Computed values

- orthorhombic (oIII, Pca2_1) HfO2 with 1.56% of its oxygen sites left vacant without charge compensation, (111) film at 0% biaxial strain, Hf32O63 cell, lowest unconstrained path found for polarization reversal in 32 formula units: PBEsol (remark: not checked against measurements; a path that begins at a vacancy wasn't tried) polarization switching barrier 52.2 meV per formula unit
- tetragonal (P42/nmc) Hf0.5Zr0.5O2 with Ge on 3.12% of the cation sites and uncompensated vacancies on 3.12% of the O sites, stress-free, one quasi-random Zr16Hf15GeO62 cell: r²SCAN (remark: not checked against measurements; the tetragonal cell is distorted, and is tetragonal only on average) pseudocubic lattice parameter, shortest axis 5.078 Å, b_pc (a_pc ≤ b_pc ≤ c_pc) 5.081 Å, long-axis lattice parameter of the pseudocubic cell 5.223 Å
- H-passivated Ge(001) (2×1) in which the first atom's dimer partner is one As atom, reaction H* + H* → H2(g) (recombinative desorption) at neighbouring atoms of two dimers in one row (Ge-H and Ge-H), As site unoccupied by H, 2.56 nm² periodic cell: RPBE//r2SCAN+rVV10 (remark: r2SCAN+rVV10 missed its lab check on barriers) activation energy barrier (E_a) 1.39 eV, energy barrier of the reverse surface reaction, from adsorbed products 0.38 eV
- LuB2C2 in P4/mbm, no. 127, DFT-r2SCAN optimised crystal structure: r2SCAN + SOC average Fermi velocity 8.71 ×10⁵ m/s
- gaseous NbO(OMe), name: methoxooxoniobium: ωB97M-V//ωB97X-D3(BJ) (remark: not checked against measurements; spin-contaminated) EA_vert 0.91 eV
- molybdenum in Im-3m, no. 229, freestanding (111) thin film (t = 2.28 nm), 25 monolayers: PBEsol + non-self-consistent spin-orbit coupling on rescaled r2SCAN geometries electronic density of states at the Fermi energy, N(E_F) 0.687 states/(eV atom)
- B- and P-doped silica glass with B:P:Si = 3:2:14 (simulated as Si28B6P4O75), reaction P-O + NH3 → P-NH2 + H-O of one molecule with one P-O bond, for one 1.56 Å bond taken as typical, with O (linking 1 P and 1 Si at 151°) displaced from the attacked P (4-fold coordinated by O): transition-state theory on r2SCAN+rVV10 (remark: not checked against measurements; the glass is a bond-switching model; the highest of 2 saddles; the H passes by way of another atom; a higher saddle may lie on the way; no tunnelling or back reaction) common logarithm of the preexponential factor A in s⁻¹ (T = 900 °C, zero-point contribution included) 10.7
- gas-phase dissociative ionization e⁻ + SnMe(OH) → Sn(OH) + CH3⁺ + 2 e⁻: B2GP-PLYP-D3(BJ)//ωB97X-D3(BJ) (remark: not checked against measurements) thermochemical reaction threshold ΔE(0 K) 12.19 eV
- Co/GaN(10-10) (single adatom, bare surface): transition-state theory on rev-vdW-DF2 with r2SCAN+rVV10's prefactor (remark: the same calculation in r2SCAN+rVV10 missed its lab check on barriers; assumes that the spin changes freely along the path; functionals disagree on its spin) adatom hop rate per path along the second-easiest diffusion direction at 25 °C 2.4e-11 s⁻¹, adatom hop rate per path along the second-easiest diffusion direction at 100 °C 1.2e-06 s⁻¹, adatom hop rate per path along the second-easiest diffusion direction at 250 °C 0.26 s⁻¹, adatom hop rate per path along the second-easiest diffusion direction at 400 °C 230 s⁻¹
- hydroxylated monoclinic HfO2(-111), with 2.3 terminal OH and 2.3 bridging OH per nm², C atom (bonded to 3 H and C) of intact adsorbed EtCOOH, coverage 0.76 per nm²: r2SCAN ΔSCF on r2SCAN+rVV10 geometries (remark: its lab check passed, but had no case like this; at best metastable, as a reacted form is lower) BE(C 1s) relative to E_vac of the surface prior to adsorption (single-line experimental calibration) 290.37 eV
- dissociation step *CH3C → *CH3 + *C on the Si-terminated (111) facet of NiSi2: harmonic transition-state theory on optB88-vdW//rev-vdW-DF2 (remark: the same calculation in rev-vdW-DF2 missed its lab check on barriers; a stray imaginary mode, so a lower structure may lie near) log10 k_fwd (s⁻¹) at 200 °C -8.9, log10 k_fwd (s⁻¹) at 300 °C -4.9, log10 k_fwd (s⁻¹) at 400 °C -2.1, lg(k_rev/s⁻¹) at 300 °C, site-normalised, unit coverages -2.8
- gas-phase dissociation Al(O2CH)2⁻ (rearranged) → Al(O2CH) + O2CH⁻: ωB97M-V//ωB97X-D3(BJ) (remark: not checked against measurements) dissociation energy (T = 0 K) 1.90 eV